Formula  Space group  Case  Functional  Remark  Result
MgCo₂In  No. 123  -  GGA-PBEsol  -  calculated electronic band gap 0.0 eV
velikite (Cu₂HgSnS₄)  -  under 8 GPa pressure  r²SCAN  -  optical transition energy (median) 3.852 eV
Ti₆O  No. 162  +2% [0001] uniaxial strain  WC  -  average DOS within approximately ±0.2 eV of the Fermi level 0.814 states/eV per atom
Sr₂MnReO₆  No. 225  under 4 GPa pressure  BEEF-vdW  doubtful  average DOS within approximately ±0.2 eV of the Fermi level 0.421 states/eV per atom; spin polarisation near the Fermi level -25.56 %; max. atomic spin moment ms 3.308 Bohr magnetons